Within r2SCAN and HSE06, CaAg(SeO$_3$)$_2$ [C2/c, No. 15] is found to have a static dielectric constant of 8.0. Mg$_4$CdTe$_5$ [P3m1, No. 156] was studied in r2SCAN and r2SCAN+rVV10, where its static dielectric constant equals 7.8. Bi2MgTiO6 [R3] was studied in DFT-r2SCAN, where its static dielectric constant equals 40.7. Within r2SCAN and r2SCAN+rVV10, La$_3$InS$_6$ [Cmc2$_1$, No. 36] is found to have a static dielectric constant of 13.2. Ca$_2$Mg(BO$_3$)$_2$ [C2/m, No. 12] was studied in DFT-r2SCAN, where its static dielectric constant equals 13.2. α-lithium orthoborate was studied in DFT-r2SCAN, where its static dielectric constant equals 6.7. Experiment gives it a static permittivity of 5 (ceramic, microwave frequency). Within DFT-r2SCAN, vanadium dioxyfluoride [Cc, No. 9] is found to have a static dielectric constant of 28.9. ZnTiSb2O6 [P1] was studied in DFT-r2SCAN, where its static dielectric constant equals 27.4. Sr3SbAs [P21/c] was studied in r2SCAN and r2SCAN+rVV10, where its static dielectric constant equals 15.5. Within r2SCAN+U and HSE06, CuNiF4 [P21/c] is found to have a static dielectric constant of 5.4. calcium borohydride borate [Cmc2$_1$, No. 36] was studied in DFT-r2SCAN, where its static dielectric constant equals 7.7. Within DFT-r2SCAN, yttrium(III) sulfate [R$\bar{3}$c, No. 167] is found to have a static dielectric constant of 5.8.